{"formula": "Al2 In1 Rh5 Y2", "sg": "P4/mbm", "xc": "r2SCAN", "color coordinate L*": 79, "CIELAB a*": 0.00, "b* coordinate in CIELAB colour space": 12, "chroma in the CIE L*a*b* colour space": 12}
{"formula": "Au1 Pt1 Ti1", "sg": "P4/nmm", "xc": "r2SCAN", "color coordinate L*": 78, "CIELAB a*": -2, "b* coordinate in CIELAB colour space": 0.00, "chroma in the CIE L*a*b* colour space": 2}
{"formula": "Au1 Ca1 La1 Rh1", "sg": "Amm2", "xc": "r2SCAN", "color coordinate L*": 78, "CIELAB a*": 0.00, "b* coordinate in CIELAB colour space": 3, "chroma in the CIE L*a*b* colour space": 3}
{"formula": "Cr1 V2 Zn1", "sg": "P4/mmm", "xc": "r2SCAN", "color coordinate L*": 82, "CIELAB a*": 2, "b* coordinate in CIELAB colour space": 3, "chroma in the CIE L*a*b* colour space": 3}
{"formula": "Au1 Ga1 Y2", "sg": "P2₁/m", "xc": "r2SCAN", "color coordinate L*": 79, "CIELAB a*": -3, "b* coordinate in CIELAB colour space": 12, "chroma in the CIE L*a*b* colour space": 12}
{"formula": "Zr6Ge2B", "sg": "P-62m", "xc": "r2SCAN", "color coordinate L*": 78, "CIELAB a*": 1, "b* coordinate in CIELAB colour space": 17, "chroma in the CIE L*a*b* colour space": 17}
{"formula": "B1 Pd4 Pt2", "sg": "Fddd", "xc": "r2SCAN", "color coordinate L*": 83, "CIELAB a*": 0.00, "b* coordinate in CIELAB colour space": 5, "chroma in the CIE L*a*b* colour space": 5}
{"formula": "Hf4 P1 Te5", "sg": "C2/m", "xc": "r²SCAN+rVV10", "color coordinate L*": 73, "CIELAB a*": 0.00, "b* coordinate in CIELAB colour space": 10, "chroma in the CIE L*a*b* colour space": 10}
{"formula": "CaMg3Zn3", "sg": "P21/m", "xc": "r2SCAN", "color coordinate L*": 88, "CIELAB a*": -1, "b* coordinate in CIELAB colour space": -1, "chroma in the CIE L*a*b* colour space": 1}
{"formula": "Fe1 Mn3 Mo2", "sg": "P6₃/mmc", "xc": "r2SCAN", "color coordinate L*": 83, "CIELAB a*": 0.00, "b* coordinate in CIELAB colour space": 1, "chroma in the CIE L*a*b* colour space": 1}
{"formula": "Ca1 Pd5 Sb2", "sg": "Immm", "xc": "r2SCAN", "color coordinate L*": 79, "CIELAB a*": -1, "b* coordinate in CIELAB colour space": 10, "chroma in the CIE L*a*b* colour space": 10}
{"formula": "Fe1 Mg2 O4", "sg": "Fd3̄m", "xc": "r²SCAN+U", "color coordinate L*": 21, "CIELAB a*": 48, "b* coordinate in CIELAB colour space": -12, "chroma in the CIE L*a*b* colour space": 49}
{"formula": "Al7 Ge1 Sr2", "sg": "P4mm", "xc": "r2SCAN", "color coordinate L*": 82, "CIELAB a*": -1, "b* coordinate in CIELAB colour space": 0.00, "chroma in the CIE L*a*b* colour space": 1}
{"formula": "Ag5 F1 S2", "sg": "Cm", "xc": "r2SCAN", "color coordinate L*": 62, "CIELAB a*": 0.00, "b* coordinate in CIELAB colour space": 4, "chroma in the CIE L*a*b* colour space": 4}
{"formula": "Sm2BiO2", "sg": "I4/mmm", "xc": "r2SCAN", "color coordinate L*": 60, "CIELAB a*": 42, "b* coordinate in CIELAB colour space": 20, "chroma in the CIE L*a*b* colour space": 47}
{"formula": "Pd1 Rh1 Sn2", "sg": "Pmc2₁", "xc": "r2SCAN", "color coordinate L*": 79, "CIELAB a*": 0.00, "b* coordinate in CIELAB colour space": 4, "chroma in the CIE L*a*b* colour space": 4}